the gas-phase reaction PbF3 → PbF2 + F / a collision-limit estimate on ωB97M(2)//PBE0-D3(BJ) (remark: not checked against measurements) / log10 of an upper bound on the high-pressure rate constant in s⁻¹ at 200 °C 1.2 / log10 of an upper bound on the high-pressure rate constant in s⁻¹ at 300 °C 3.8 / log10 of an upper bound on the high-pressure rate constant in s⁻¹ at 400 °C 5.7
surface reaction SiFI_ads → SiF_ads + I_ads on C54-type TiSi₂(131) terminated by both Si and Ti atoms (axis convention a < b < c) / RPBE//rev-vdW-DF2 (remark: not checked against measurements) / ΔE of reaction with adsorbates at infinite separation -0.34 eV
polar orthorhombic (Pca21) HfO2 with La on 12.5% of the cation sites and W on 6.25% of the cation sites, stress-free, one quasi-random Hf26La4W2O64 cell / r²SCAN+rVV10 / Born effective charge Z* of La (average) 4.35 e / Born effective charge Z* of Hf (average) 5.24 e / Born effective charge Z* of W (average) 6.43 e / Born effective charge Z* of O (average) -2.60 e
amorphous SiO₂ with 4.1 Si-CH₃ groups/nm², reaction HfCp(NMe2)3 → Hf(C5H5)(NMe2)2* + NMe2* (opening one of the surface's Si-O bonds; HfCp(NMe2)3 = (cyclopentadienyl)tris(dimethylamido)hafnium), cell footprint 1.45 nm², gas pressure set to 10 Pa / transition-state theory on rev-vdW-DF2//r²SCAN+rVV10 (remark: this method missed its lab check on sticking probabilities; an unconfirmed saddle; may include the release of crowding strain; one patch of a glass that a learned potential made; the slab may have a lower form; with estimated vibrations) / Arrhenius activation energy for reaction from the adsorbed state (250 °C) 1.22 eV / lg(k/s⁻¹) for the reaction starting from the adsorbed state, 250 °C 0.3 / base-10 logarithm of the reverse rate coefficient in s⁻¹ at 250 °C 6.3 / log10 of the forward turnover frequency in s⁻¹ at 250 °C, neglecting the reverse reaction -8.6
rhodium–hafnium neutral-atom pair in isolation, spin-polarized (unrestricted), lowest state found / scalar-relativistic r²SCAN / 2M_S at R = 1.6 Å 1 / 2M_S at R = 1.8 Å 1 / 2M_S at R = 2 Å 1
wurtzite Al0.67Sc0.33N with Ga on 16.7% of the cation sites, (0001) film at -2% biaxial strain, one quasi-random Al24Sc16Ga8N48 cell, single domain / DFT-LDA (remark: the same calculation in r2SCAN+rVV10 missed its lab check) / d33,f (clamped film, out-of-plane) 6.94 pm/V
reduced-density amorphous InGaZnO₄ (ρ = 4.75 g cm⁻³), Zn atom (bonded to 4 O; 3.74 Å from the defect) at interstitial H (charge -1; as a hydroxyl; nearest metals Ga at 2.4 Å, Zn at 2.6 Å, In at 2.8 Å, Zn at 3.3 Å and Zn at 3.4 Å) / r2SCAN meta-GGA (remark: not checked against measurements; a learned potential made the glass; metals trap two of the electrons, and in HSE06 such forms are almost never as stable as charge +1; includes a lasting rearrangement of the glass; without the cell's charged background, about 0.2 eV higher per unit of positive charge; with the core hole its sign may differ) / ΔEB(Zn 1s, initial state) with respect to the pristine-film Zn average -0.13 eV / initial-state ΔBE(Zn 1s) vs. the same atom without the defect -0.24 eV
the reaction CH2NH* → CH2* + NH* on Hf/N-terminated HfN(100) / harmonic transition-state theory on rev-vdW-DF2 (remark: this method missed its lab check on barriers; the program warned about an electronic state) / decadic logarithm of the forward rate coefficient in s⁻¹ at 200 °C -0.3 / decadic logarithm of the forward rate coefficient in s⁻¹ at 300 °C 2.1 / decadic logarithm of the forward rate coefficient in s⁻¹ at 400 °C 3.8 / log₁₀(k_−1/s⁻¹), reverse step, per site with θ = 1 for each reacting adsorbate, T = 300 °C 5.7 / log₁₀ of the surface reaction probability per collision from the gas phase at 300 °C 0.0
gas-phase DEA reaction ScBr₂(NH₂) + e⁻ → ScBr(NH₂)⁻ + Br / CCSD(T)//ωB97X-D3(BJ) (remark: not checked against measurements; spin-contaminated) / reaction threshold energy from thermochemistry at 0 K 3.55 eV
gaseous In(OEt), name: ethoxoindium / ωB97M-V without VV10//ωB97X-D3(BJ) / dipole moment μ 1.60 D
gas-phase reaction Hdmap → CH3CHCHN(CH3)CH3 + H2O, Hdmap: 1-dimethylamino-2-propanol / transition-state theory on ωB97M-V//PBE0-D3(BJ) with Lindemann falloff (remark: this method missed its lab check on main-group rates) / log10 k(T, p) in s⁻¹ for T = 300 °C, p = 100 Pa, bath gas N₂ -11.7
a-ZrO₂, reaction Zr-O + NH3 → Zr-NH2 + H-O of one molecule with one Zr-O bond, at one 2.18 Å bond picked for a low product, with the attacked Zr bonded to 6 O, and the leaving O to 4 Zr at angles of 100°, 103° and 106° to the bond, in the product / r²SCAN+rVV10 (remark: a learned potential made the glass; other bonds change too; the attacked bond doesn't fully break) / Zr(attacked)–O(leaving) distance 2.29 Å / interatomic distance from the attacked Zr center to the N of the reacting molecule 2.24 Å / distance between the N of the molecule and the transferred H 3.43 Å / O(leaving)–H(transferred) distance 1.00 Å
reaction SiH2Cl2* → SiH2Cl* + Cl* on Co/Si-terminated CoSi(100) precovered with 8.5 Cl per nm², simulation cell of 1.17 nm² in the surface plane / harmonic transition-state theory on rev-vdW-DF2 (remark: this method missed its lab check on clean surfaces' barriers; the surface itself rearranges; it may split as it lands; the layer rearranges into a higher form than its reference, and a lower one may exist) / decadic logarithm of the forward rate coefficient in s⁻¹ at 200 °C -17.7 / decadic logarithm of the forward rate coefficient in s⁻¹ at 300 °C -12.8 / decadic logarithm of the forward rate coefficient in s⁻¹ at 400 °C -9.4
clean anatase TiO₂(101) with adsorbed TiI₄, molecularly adsorbed at 0.86 per nm² / RPBE-D3//r²SCAN+rVV10 (remark: not checked against measurements) / adsorption energy (negative if bound) -1.37 eV
TiN(111) with a full layer of O in place of the next N layer, with adsorbed H₂O₂, molecularly adsorbed at 1.08 per nm² / rev-vdW-DF2 (remark: an idealized termination; at best metastable, as a reacted form is lower in r2SCAN+rVV10) / shortest bond from adsorbate O to surface Ti 2.36 Å
polar orthorhombic (Pca21) ZrO2 with Y on 6.25% of the cation sites and compensating vacancies on 1.56% of the O sites, clamped to the polar phase's (001) plane at -3% biaxial strain, in its own lowest orientation, one quasi-random Zr30Y2O63 cell / r²SCAN+rVV10 (remark: not checked against measurements) / energy relative to the polar o-phase (Pca2_1) film -61.0 meV per formula unit
RhBe [Pm3̄m, no. 221] / RPBE / a 2.798 Å [measured: a = 2.739 Å (CsCl type, X-ray diffraction)]
Si(111) with one H on each top Si atom, etch step (*Si)GeH2F → *SiH + GeHF(g) (GeHF leaving), lateral cell area of 1.15 nm² / r²SCAN+rVV10 (remark: other bonds change too) / Si-H distance of the newly formed bond in the product 1.50 Å
rutile TiO₂ with 5 Ti replaced by Ge in a supercell of 8 formula units, one quasi-random cell, stress-free, space group Immm, the ideal rutile cell's axes a ≤ b / r²SCAN+rVV10 (remark: this method missed its lab check; undoped rutile TiO2 comes out much too soft) / soft-mode frequency along the a axis 81 1/cm / b-axis soft-mode frequency 81 1/cm / ω_soft (E ∥ c) 394 1/cm / soft-mode share of the a-axis lattice permittivity 0.13 / proportion of the ionic dielectric response along b arising from the soft phonon 0.13 / soft-mode share of the c-axis lattice permittivity 0.84
monoclinic HfO₂ [P2₁/c, no. 14], N incorporated on the O sublattice, 3-fold Hf-coordinated O site, mean distance 2.08 Å, total magnetic moment 1 μB for q = +2 and 0 μB for q = +1, metastable configuration for q = +1 / HISS (remark: it has rearranged away from the named sites; one charge is never the lowest (negative U); such values missed their lab check) / E(q = +2, Req of q = +1) − E(q = +2, Req of q = +2) 1.78 eV / Huang–Rhys factor on the q = +2 potential energy surface, starting from the q = +1 structure 66 / effective harmonic phonon energy of the q = +2 potential energy curve in the +2/+1 configuration coordinate diagram 24 meV / E(q = +1, Req of q = +2) − E(q = +1, Req of q = +1) 1.37 eV / Huang–Rhys factor on the q = +1 potential energy surface, starting from the q = +2 structure 49 / effective harmonic phonon energy of the q = +1 potential energy curve in the +2/+1 configuration coordinate diagram 24 meV
step SiH₄* + Cl* → SiH₃* + HCl* on the Si-terminated (112) facet of the tetragonal phase of MoSi₂ / RPBE//rev-vdW-DF2 / E_act vs. separately adsorbed reactants 1.65 eV
t-phase (P42/nmc) Hf₀.₅Zr₀.₅O₂ with P dopants on 12.5% and compensating vacancies on 3.12% of the cation sublattice, fully relaxed, single Zr₁₄Hf₁₃P₄O₆₄ SQS / DFT (PBEsol) (remark: not checked against measurements; the tetragonal cell is distorted, and is tetragonal only on average) / theoretical Eg (counting any defect levels) 3.95 eV
the transition state of the gas-phase ligand exchange TiCpCl3 + AlH3 → TiHCpCl2 + AlH2Cl, singlet path, step 2 of 2 / ωB97X-D3(BJ) / aluminum–chlorine distance for the bond that the reaction forms 2.15 Å / Al-Cl MBO (bond formed on reaction) 0.98
an isolated pair of neutral Tc and Sn atoms, lowest electronic state found / scalar-relativistic r²SCAN / HOMO eigenvalue at an interatomic distance of 1.4 Å -3.90 eV / HOMO eigenvalue at an interatomic distance of 1.5 Å -3.88 eV / HOMO eigenvalue at an interatomic distance of 1.6 Å -4.11 eV / HOMO eigenvalue at an interatomic distance of 1.8 Å -3.96 eV / HOMO eigenvalue at an interatomic distance of 2 Å -4.38 eV / HOMO eigenvalue at an interatomic distance of 2.2 Å -4.64 eV
gaseous TaI4, partial pressure 10 Pa in 100 Pa of N₂ / unimolecular rate theory on PBE0-D3(BJ) (remark: the same calculation in ωB97M-V missed its lab check on main-group rates) / upper bound on the total one-step unimolecular decomposition rate constant, as log10(k/s⁻¹), at 100 °C -25.0 / upper bound on the total one-step unimolecular decomposition rate constant, as log10(k/s⁻¹), at 200 °C -16.5 / upper bound on the total one-step unimolecular decomposition rate constant, as log10(k/s⁻¹), at 300 °C -11.2 / upper bound on the total one-step unimolecular decomposition rate constant, as log10(k/s⁻¹), at 400 °C -7.7 / T(k_tot,upper = 0.01 s⁻¹) for one-step unimolecular decomposition 675 °C
amorphous Al2O3, reaction Al-O + H2 → Al-H + H-O of one molecule with one Al-O bond, at one 1.72 Å bond picked for a low transition state, with the attacked Al bonded to 4 O, and the leaving O to 3 Al at angles of 127° and 148° to the bond / transition-state theory on r²SCAN+rVV10 (remark: not checked against measurements; a learned potential made the glass; other bonds change too; may be several orders of magnitude too high; the search is unsure in glasses with a metal; the attacked bond doesn't fully break; includes a lasting rearrangement of the glass; a higher saddle may lie on the way; no tunnelling or back reaction) / base-10 logarithm of the per-bond reaction rate in s⁻¹ under equilibrium with the gas phase (p = 1 bar, T = 25 °C) -11.4
orthorhombic (oIII, Pca2_1) ZrO₂ with 3.12% of its oxygen sites left vacant without charge compensation, zero stress, Zr₃₂O₆₂ supercell, homogeneous switching via Pbcm with O atoms crossing the cation planes / r²SCAN+rVV10 / mean displacement of the anion sublattice relative to the cation sublattice 0.694 Å / path-averaged dynamical charge of the anion -2.02 e
pristine wurtzite ZnO(101̄0), reaction Zn* + 2 HCOOH(g) → Zn vacancy holding 2 H + Zn(HCOO)2(g) at a top Zn atom (originally bonded to 3 O), lateral cell area of 1.34 nm² / ωB97M-V//r²SCAN+rVV10 (remark: r2SCAN+rVV10 missed its lab check on which materials etch) / total reaction energy per atom removed -0.38 eV
Al₂Lu [Fd3̄m, no. 227], single Al self-diffusion hop by the vacancy mechanism, jump distance 2.72 Å, fractional displacement (0.25, 0, 0.25) / r²SCAN + a wind-force scattering model (remark: this method missed its lab check; its sign is often wrong in transition metals) / wind effective charge–resistivity product K for current along the hop direction (negative if the atom is pushed with the electrons) -194 μΩ cm
clean InAs(110), etch step HBr(g) → Br (on 1 In) + H (on 1 As) (HBr splitting its H-Br bond, starting over In and As), lateral cell area of 1.57 nm² / ωB97M-V//r²SCAN+rVV10 (remark: not checked against measurements) / forward activation barrier starting from the adsorbed reactant 0.48 eV / transition-state energy relative to the separated reactants 0.07 eV / activation barrier in the reverse direction 1.54 eV / highest overall barrier between any state and a later state on the energy profile 0.48 eV
(2×2)-O_fcc/Ir(111) at θ_O = 0.25, C atom (bonded to H and 2 O) of intact adsorbed HCOOH, surface coverage 0.98 nm⁻² / RPBE ΔSCF on r²SCAN+rVV10 geometries (remark: not checked against measurements) / shift in carbon 1s binding energy, after addition of the substrate's work function before adsorption, from that of carbon bonded to H and 2 O in HCOOH vapour -2.62 eV
the gas-phase reaction PtCl2(PMe3)2 → PtCl2(PMe3) + PMe3 / a collision-limit estimate on ωB97M-V//PBE0-D3(BJ) (remark: not checked against measurements) / log10 of an upper bound on the high-pressure rate constant in s⁻¹ at 200 °C -3.8 / log10 of an upper bound on the high-pressure rate constant in s⁻¹ at 300 °C 0.3 / log10 of an upper bound on the high-pressure rate constant in s⁻¹ at 400 °C 3.1